Calculated properties

PaReN3 (space group Pnma) was studied in r²SCAN, where its mass per unit volume equals 12.88 g/cm³, its cohesive energy equals 6.70 eV atom⁻¹ and its D(EF) equals 0.244 per eV per atom. MnFe2IrO6 (space group P-1) was studied in r2SCAN+U, where its mass per unit volume equals 7.07 g/cm³ and its E_hull (compound itself excluded from the hull) equals 65 meV atom⁻¹. U2TiC2 (space group C2/m) was studied in r²SCAN, where its mass per unit volume equals 13.35 g/cm³, its E_hull (compound itself excluded from the hull) equals 76 meV atom⁻¹, its cohesive energy equals 6.64 eV atom⁻¹ and its D(EF) equals 0.88 per eV per atom. Ni2MoO5 (space group I4_1/amd) was studied in r2SCAN+U, where its mass per unit volume equals 4.78 g/cm³ and its E_hull (compound itself excluded from the hull) equals 137 meV atom⁻¹. CuMgFeO3 (space group P2_1/m) was studied in r2SCAN+U, where its mass per unit volume equals 4.96 g/cm³ and its E_hull (compound itself excluded from the hull) equals 28 meV atom⁻¹. Within r2SCAN+rVV10, Mg4(BN2)(CN2)2F (space group P2_1/m) is found to have a mass per unit volume of 2.36 g/cm³, an E_hull (compound itself excluded from the hull) of 78 meV atom⁻¹ and a cohesive energy of 5.36 eV atom⁻¹. MgHf3Mo (space group P3) was studied in r²SCAN, where its mass per unit volume equals 10.38 g/cm³, its E_hull (compound itself excluded from the hull) equals 28 meV atom⁻¹, its cohesive energy equals 5.31 eV atom⁻¹ and its D(EF) equals 0.56 per eV per atom. LiGdHfO4 (space group Pnma) was studied in r²SCAN, where its mass per unit volume equals 8.00 g/cm³, its E_hull (compound itself excluded from the hull) equals 1 meV atom⁻¹ and its cohesive energy equals 6.78 eV atom⁻¹.